1. Mg diffusion along the (10-11)[1-210] symmetric tilt grain boundary in hcp Ru: r2SCAN (remark: this method missed its lab check) segregation energy from its most stable site in bulk Ru (negative if bound) -0.31 eV